| compound | space group | case | method | remark | result |
|---|---|---|---|---|---|
| amorphous InGaZnO_x (In/Ga/Zn molar ratio 1/1/4) | - | Zn atom (bonded to 4 O; 2.95 Å from the defect) at interstitial H (charge -1; as H on metal; nearest metals Zn at 1.6 Å, Zn at 1.8 Å, Zn at 2.7 Å, Zn at 3.0 Å and Ga at 3.1 Å) | LAK on r²SCAN geometries | such values missed their lab check; a learned potential made the glass; usually not the lowest form at this charge | ⁶⁷Zn C_Q -14.2 MHz |
| amorphous InGaZnO_x (In/Ga/Zn molar ratio 3/1/2) | - | hydroxyl's O at interstitial H (charge +1) | LAK ΔSCF on r²SCAN geometries | a learned potential made the glass; some sites aren't minima in HSE06; some sites include a lasting rearrangement of the glass | 1σ spread of the O 1s core-level binding-energy shift over 29 sites 0.38 eV |
| NbN | P-6m2 | Be migration by the vacancy mechanism, on Nb's site, paired with a vacancy of Nb | DFT (r2SCAN) | this method missed its lab check | diffusion activation energy at constant vacancy concentration 1.38 eV |
| AlN (aluminum nitride) | - | Be_Al–S_N pair, lowest formation energy configuration for each q | DD-r²SCAN | not checked against measurements | minimum principal component of the elastic dipole tensor for q = 0 (positive = expansive) 8.4 eV; P2 (q = 0), elastic dipole tensor eigenvalue with P1 ≤ P2 ≤ P3 (positive for expansion) 8.5 eV; highest principal component of the elastic dipole tensor, P_max (charge state 0, positive for expansion of the host) 11.6 eV |
| amorphous indium gallium oxide with an atomic In:Ga ratio of 1:1 | - | In atom (bonded to 5 O; 2.80 Å from the defect) at an O vacancy (charge +2; the missing O was bonded to 3 In and 1 Ga; nearest metals In at 2.3 Å, Ga at 2.4 Å, In at 2.6 Å, In at 2.8 Å and In at 3.8 Å) | DFT (r2SCAN) | not checked against measurements; a learned potential made the glass; without the cell's charged background, about 0.2 eV higher per unit of positive charge; with the core hole its sign may differ | initial-state In 1s core-level binding energy shift relative to the In average in the defect-free film 0.53 eV; In 1s binding energy shift without final-state effects, relative to the same atom in the absence of the defect 0.29 eV |
| Cl on O's site in amorphous InGaZnO4 | - | at an O site originally bonded to Ga at 1.83 Å, Zn at 1.93 Å, Zn at 1.96 Å | HISS | a learned potential made the glass; not checked against measurements; one site in one model; includes a lasting rearrangement of the glass | reaction energy Er for occupying the vacant O site from ½Cl2 (charge state going from 0 to +1, electron chemical potential at the CBM, negative if downhill) -3.08 eV; reaction energy Er for occupying the vacant O site from ½Cl2 (charge state going from +2 to +1, electron chemical potential at the CBM, negative if downhill) -3.18 eV |
| near-interfacial H_i defect in a heterostructure of a-Al2O3 on bixbyite In2O3(001) | - | 2.3 Å into the bixbyite In2O3 from interface 1, bonded to 1 O at charge +1, bonded to 2 In at charge -1, Fermi level at the VBM of bixbyite In2O3, against H2 molecules | HISS | one site in one model; not checked against measurements | formation energy of the defect with charge q = +1 -3.43 eV; formation energy of the defect with charge q = 0 2.69 eV |
| a-Al2O3-coated a-InGaZnO4 | - | Al atom (bonded to 4 O at 1.78 to 1.86 Å and 1 Cl at 2.49 Å; bonded to the added Cl; at the interface) at an O vacancy with added 2 Cl (charge +2; 1.2 Å into the amorphous InGaZnO4 from the interface) in a stack | r²SCAN ΔSCF on HSE06 geometries | atoms' shifts narrowly missed their lab check; one small model of the interface; includes a wider rearrangement of the stack; the frozen core made Al's shifts 12% off in test molecules | Al 2p XPS peak shift toward higher binding energy from the average position inside the amorphous Al2O3 before the defect is introduced 0.79 eV |
| hydroxylated (0001) surface of wurtzite-type ZnO, bearing 5.6 bridging OH groups per square nanometre | - | reaction O-Ga(NMe2)2* + H2O → O-Ga(NMe2)(OH)* + HNMe2 (co-reactant's ligand exchange; following O-H* + Ga(NMe2)3 → O-Ga(NMe2)2* + HNMe2; the grafted Ga is bonded to one O and one OH of the surface), slab model with a 1.08 nm² lateral cell | r²SCAN+rVV10 | the polar slab has an unscreened field | q_Bader of the reacting Ga atom at the TS 1.85 e; q_Bader of the reacting N atom at the TS -1.21 e; q_Bader of the reacting O atom at the TS -1.23 e; q_Bader of the reacting H atom at the TS 0.56 e |
| amorphous In-Ga-Zn oxide (In:Ga:Zn = 3:2:1) | - | In atom (bonded to 6 O at 2.07 to 2.32 Å), defect-free, quenched sample 6 | DFT (r2SCAN) | such values missed their lab check, which had only other elements; a learned potential made the glass | indium-115 quadrupolar coupling C_Q -254 MHz; EFG tensor asymmetry 0.56 |
| amorphous phase of Ga2O3 | - | one Ne atom, at one cell's bottleneck, in a ring of 5 Ga and 5 O atoms, centred 1.47 Å from the nearest atom of the undisturbed glass, closest contact Ne to O 2.34 Å | r²SCAN+rVV10 | a learned potential made the glass; bonds of the glass change | jump distance 4.3 angstrom; maximum host-atom displacement between the endpoints of the migration step 0.4 angstrom; single-hop migration barrier from the shallower site (coarser settings) 1.31 eV; barrier height of that single hop above the lower of its two minima, at coarser numerical settings 1.37 eV |
| ZrSiO4 | I41/amd | Au on Zr's site | hybrid DFT (HSE06) | - | closest gold–oxygen distance, charge state +3 1.93 angstrom; Au dopant offset from the lattice site at q = +3 0.45 angstrom; closest gold–oxygen distance, charge state +2 2.00 angstrom; Au dopant offset from the lattice site at q = +2 0.46 angstrom; closest gold–oxygen distance, charge state +1 1.97 angstrom; Au dopant offset from the lattice site at q = +1 0.45 angstrom |
| near-interface V_C at the polar faces of 4H-SiC under nitrided SiO2 | - | 5.8 Å into the 4H-SiC from interface 2, the C face, (000-1), of 4H-SiC against nitrided SiO2, at a site bonded to 4 Si | hybrid DFT (HSE06) | one site in one model; a metastable level; this method missed its lab check | 0/-1 trap level above the valence band edge of 4H-SiC 2.82 eV; energy of the 4H-SiC CBM above the 0/-1 transition level 0.31 eV; Fermi level above the amorphous SiO2 VBM at which charge states 0 and -1 have equal formation energy 5.16 eV; trap level (0/-1) below EC of a-SiO2 2.31 eV; -1/-2 trap level above the valence band edge of 4H-SiC 2.75 eV; energy of the 4H-SiC CBM above the -1/-2 transition level 0.38 eV |
| rhombohedral LaAlO3 | R-3c | Sn on Al's site, in its lowest form at each charge | hybrid DFT (HSE06) | rough, as the host's stress is far from linear; not checked against measurements | lowest principal value of the force dipole tensor at defect charge q = +1, Fermi level at the top of the valence band (positive when it dilates the crystal) 15.3 eV; median eigenvalue of Pij for q = +1 and EF = Ev (positive = lattice expansion) 17.6 eV; highest principal component of the elastic dipole tensor, P_max (charge state +1, Fermi level at the valence band maximum, positive for expansion of the host) 17.6 eV |
| C on O's site with added H near the interface of amorphous HfO2 on amorphous InGaZnO4 | - | 6.7 Å into the amorphous InGaZnO4 from interface 1 | HISS | one site in one model; shallow levels aren't counted; the passivant doesn't stay bonded at the defect; a nearby site is lower; a lower state of another sort isn't counted; includes a wider rearrangement of the stack | preferred charge state for a Fermi level at the valence band top of amorphous InGaZnO4 7 e; stable defect charge for the Fermi level at the bottom of the conduction band of amorphous InGaZnO4 -1 e |
| GaSb (110) surface, otherwise clean | - | reaction H* + H* → H2(g) (recombinative desorption) at two top atoms that face each other across a trough (Ga-H and Sb-H), slab model with a 1.58 nm² lateral cell | transition-state theory on ωB97M-V//r²SCAN+rVV10 | r2SCAN+rVV10 missed its lab check on barriers | log k (base 10, s⁻¹), 400 °C 5.6; log k (base 10, s⁻¹), 550 °C 7.0; log k (base 10, s⁻¹), 700 °C 7.9 |
| amorphous indium zinc oxide with an atomic In:Zn ratio of 2:1 | - | O atom (of a hydroxyl; neighbours Zn at 1.90 Å (which has 4 O), Zn at 2.18 Å (5 O), Zn at 2.30 Å (5 O); H at 0.972 Å; 0.97 Å from the defect) at interstitial H (charge -1; as a hydroxyl; nearest metals Zn at 2.4 Å, Zn at 2.7 Å, Zn at 2.7 Å, In at 2.8 Å and In at 2.9 Å) | LAK on r²SCAN geometries | such values missed their lab check; a learned potential made the glass; it may ionize in a larger cell; metals trap two of the electrons, and in HSE06 such forms are almost never as stable as charge +1; includes a lasting rearrangement of the glass | ¹⁷O quadrupole coupling constant (C_Q) -7.06 MHz; EFG tensor asymmetry 0.40 |
| α-cristobalite SiO2(101) with a single-silanol surface concentration of 4.9 × 10¹⁴ cm⁻² | - | reaction Ta-O-H* + SiH3(NiPr2) → Ta-O-SiH3* + HNiPr2 (next cycle's ligand exchange; following O-H* + TaCl5 → O-TaCl4* + HCl and then O-TaCl4* + H2O → O-TaCl3(OH)* + HCl and then O-TaCl3(OH)* + H2O → O-TaCl2(OH)2* + HCl and then O-TaCl2(OH)2* + H2O → O-TaCl(OH)3* + HCl and then O-TaCl(OH)3* + H2O → O-Ta(OH)4* + HCl; the grafted Ta is bonded to one O and one OH of the surface), simulation box cross-sectional area: 1.63 nm2 | rev-vdW-DF2//r²SCAN+rVV10 | not checked against measurements | pre-reaction adsorption energy (negative = energetically favorable) -0.94 eV; E_rxn (non-interacting reactants to non-interacting products) -0.83 eV; E(adsorbed products before desorption) − E(separated reactants) -1.32 eV; E_des of the gas-phase product 0.49 eV |
| TS of the protolysis SiF3OCH3(g) + CH3OH(g) → SiF2(OCH3)2(g) + HF(g) | - | on the singlet surface | ωB97X-D3(BJ) | - | interatomic distance R(H-F) of the incipient bond 1.21 angstrom; Mayer bond order of the incipient H···F bond 0.41 |
| a shorted capacitor of polar (Pca21) Hf0.5Zr0.5O2 (001) between Nb(110) electrodes | - | 8 cation planes thick, ordered alloy, bcc Nb strained to fit the film, abrupt single-domain model, polarization counted from cubic fluorite | RPBE on r²SCAN+rVV10 geometries | not checked against measurements | out-of-plane electric field in the film (negative when opposite to the polarization) -0.1 MV/cm |
| BN (boron nitride) | F-43m | Mn_B center, total magnetic moment 4 μB for q = 0 and 5 μB for q = -1 | DFT (r2SCAN) | such energies were too low in their lab check | Eem^vert (e⁻ capture, initial q = 0) 1.88 eV; vertical optical transition energy for electron ionization at q = -1 2.92 eV; vertical emission energy for radiative hole capture at charge state -1 2.08 eV; Franck-Condon photoionization energy for hole release from charge 0 3.12 eV |
| single Pt atom adsorbed on Au(111) at a biaxial strain of −3% | - | - | transition-state theory on RPBE with r²SCAN+rVV10's prefactor | not checked against measurements; only a scale, as the barrier is under 3 kT | single-path hopping rate in the most favorable direction at 100 °C 1.7e+11 s⁻¹; single-path hopping rate in the most favorable direction at 250 °C 3.4e+11 s⁻¹; single-path hopping rate in the most favorable direction at 400 °C 5.1e+11 s⁻¹ |
| lone niobium atom on a free-standing one-layer 1T-SnS2 membrane with two S vacancies, one in each face and as near each other as possible | - | - | HSE06+rVV10 on r²SCAN+rVV10 geometries | not checked against measurements; a trap on the path costs more to leave | permeation barrier across the sheet, referenced to the landing site 1.90 eV |
| SiHI2 adsorbate on a tetragonal WSi2(112) slab with Si termination and a pre-existing F adlayer of 14.5 atoms nm⁻² | - | slab area 1.24 × 10⁻¹⁴ cm² per cell | RPBE//rev-vdW-DF2 | the same calculation in rev-vdW-DF2 missed its lab check on clean surfaces; the surface itself rearranges; the layer rearranges into a higher form than its reference, and a lower one may exist; an adsorbed state may be short-lived; the layer has a lower arrangement that the search missed; may include a further rebuilding of the surface | adsorption energy relative to that on the clean surface (positive = destabilized) 1.55 eV |